First-principles data

## CH₃OH(ads) → CH₃O(ads) + H(ads) on Mo(110) at an I precoverage of 6.2 nm⁻², 1.12 nm² of surface per periodic cell
harmonic transition-state theory on RPBE//rev-vdW-DF2 results
remark: any barrier to entering the layer is left out
log10 of the reactive sticking coefficient at 300 °C, neglecting site blocking by the layer: -10.1

## H₂O₂* dissociation to OOH* and H* on the Ir(111) surface at a Cp precoverage of 1.9 nm⁻², 1.61 nm² of surface per periodic cell
harmonic transition-state theory on optB88-vdW//rev-vdW-DF2 results
remark: the same calculation in rev-vdW-DF2 missed its lab check on clean surfaces' barriers; the layer has a lower arrangement that the search missed; any barrier to entering the layer is left out
log10 of the reactive sticking coefficient at 300 °C, neglecting site blocking by the layer: -0.2

## the reaction Rh(hfac)(CO)2* → Rh(hfac)(CO)* + CO* on Rh(211) precovered with 5.6 Al per nm², 1.78 nm² cell, hfac: hexafluoroacetylacetonate
harmonic transition-state theory on optB88-vdW//rev-vdW-DF2 results
remark: the same calculation in rev-vdW-DF2 missed its lab check on clean surfaces' barriers; may be too fast, as any rise to the separated fragments isn't counted
log10 of the reaction probability per incident gas molecule at 300 °C: 0.0

## H₂O* → OH* + H* on acac-precovered Ru(101̄5) (1.8 acac/nm²), 1.69 nm² cell, acac: acetylacetonate
harmonic transition-state theory on rev-vdW-DF2 results
remark: this method missed its lab check on clean surfaces' barriers; any barrier to entering the layer is left out
log10 of the reactive sticking coefficient at 300 °C, neglecting site blocking by the layer: -1.1

## SiH₂I₂* → SiH₂I* + I* on Co/Si-terminated CoSi(100) with 5.1 I/nm² preadsorbed, 1.17 nm² of surface per periodic cell
harmonic transition-state theory on optB88-vdW//rev-vdW-DF2 results
remark: the same calculation in rev-vdW-DF2 missed its lab check on clean surfaces' barriers; the layer rearranges into a higher form than its reference, and a lower one may exist; the search may have missed a lower arrangement of the layer; any barrier to entering the layer is left out; only an estimate, as no saddle converged
log10 of the reactive sticking coefficient at 300 °C, neglecting site blocking by the layer: -14.0